the rubidium silver manganese chloride Rb3AgMn2Cl9 (space group #164) was studied in DFT (r2SCAN), where its spin-wave exchange stiffness D equals 345 meV Å² and its exchange constant A equals 3.3 pJ/m. filled skutterudite LaFe4Sb12 was studied in vdW-DF2, where its enthalpy of formation equals -0.02 eV atom⁻¹. Within DFT (r2SCAN), the 193Ir Mössbauer resonance in sodium barium iridium fluoride NaBaIrF6 (space group #149) is found to have a Mössbauer quadrupole splitting of iridium of 0.02 mm/s, an electric field gradient V_zz at Ir of 0.117 ×10²¹ V/m² and a (V_xx − V_yy)/V_zz at the Ir site of 0.00. Within HSE06 + SOC, Sr2Zn2As3 (space group C2/m) is found to have a Seebeck coefficient at zero doping and T = 300 K of -274 uV/K and a Seebeck coefficient at zero doping and T = 900 K of -4 uV/K. Within r²SCAN + SOC, intermetallic W2Co9Ni (space group #123) is found to have a tungsten orbital moment m_orb for S ∥ c of 0.019 Bohr magnetons and an orbital moment of W for a-axis magnetisation of 0.005 Bohr magnetons. Within r²SCAN+U+rVV10, the cesium cobalt plutonium chloride CsCoPuCl6 (space group #4) is found to have a mean atomic volume of 30.1 Å3/atom. A C-on-N antisite (C_N) in Al6C3N2 (space group #166) (in the growth that favours it most) was studied in r²SCAN with HSE06 band edges (remark: further charges may be stable), where its formation energy at the VBM for charge state -1 equals 0.27 eV. Within HSE06 + SOC, n-type carriers in Cu3VTe3S (space group #160) is found to have a thermopower at 900 K for a doping level of 1e+18 cm⁻³ of -224 uV/K, a thermopower at 900 K for a doping level of 1e+19 cm⁻³ of -601 uV/K, a thermopower at 900 K for a doping level of 1e+20 cm⁻³ of -415 uV/K and a thermopower at 900 K for a doping level of 1e+21 cm⁻³ of -220 uV/K. Within r²SCAN+U shifted to the HSE06 gap, Li6V2OF11 (space group #1) is found to have an Abbe coefficient of 6.0. Within r²SCAN + SOC, the yttrium molybdenum chromium carbide Y2MoCrC3 (space group #8) is found to have a local orbital moment on Cr with [1 0 0.19] as the spin quantisation axis of -0.003 Bohr magnetons and a local orbital moment on Cr with [0.10 0 1] as the spin quantisation axis of 0.000 Bohr magnetons. Within r²SCAN+D3, non-crystalline Sb0.24Se0.76 (remark: a learned potential made the glass; the network and its density may be an artifact of the potential) is found to have a calculated band gap excluding tail states of 1.516 eV. Within DFT (r2SCAN), CrPt9In2 (space group P4/mmm) is found to have an electric field gradient V_zz at Cr of 1.69 ×10²¹ V/m², an absolute value of the nuclear quadrupole coupling constant of chromium of 6.12 MHz and a Cr NQR frequency ν_NQR (highest line) of 3.06 MHz.